an intermediate of the gas-phase ligand exchange Cu(iPr-amd) + Al(CH3)2Cl → CuCl + Al(iPr-amd)(CH3)2 (singlet, with both the old and the new bonds; iPr-amd: N,N'-diisopropylacetamidinate) was studied in r2SCAN-D4//ωB97X-D3(BJ) (remark: not checked against measurements), where its relative enthalpy ΔH at 298 K (isolated reactants taken as zero) equals -255.5 kJ mol⁻¹.

An S atom (bonded to 3 Ru of the surface) of adsorbed atomic S on 1 ML H(fcc)/Ru(0001) (0.99 nm⁻² coverage) was studied in PBEsol ΔSCF on r2SCAN+rVV10 geometries (remark: not checked against measurements), where its sulfur 2p3/2 core-electron binding energy shift (ΔCEBE) from S bonded to 2 H in gaseous H2S, after addition of the work function of the surface without adsorbate equals -3.41 eV.

An N atom (in C9H24HfN3O3; bonded to 2 C and Hf; one of 3 alike) of the adsorbed product of the step O-Hf(NEtMe)3* + O3 → O-Hf(NEtMe)2(NMeCHMe-OOOH)* (earlier: Hf(NEtMe)4 binds at O-H and loses NEtMe as HNEtMe) on (101) surface of α-cristobalite SiO2 with a single-silanol density of 4.9 nm⁻² (0.61 nm⁻² coverage) was studied in PBEsol ΔSCF on r2SCAN+rVV10 geometries (remark: its lab check passed, but had no case like this; the product may have lower forms), where its N 1s XPS peak position on a binding-energy scale zeroed at the adsorbate-free surface's vacuum level and calibrated with one measured line equals 403.07 eV.

K at the Σ5 (310)[001] symmetric tilt grain boundary in fcc Au (one solute atom per 0.54 nm²) was studied in PBEsol (remark: only its sign in r2SCAN was checked against measurements), where its change in ideal work of separation per segregant atom, Rice-Wang thermodynamic model, segregant at its most favourable site on either fracture surface (negative if embrittling) equals -1.65 eV.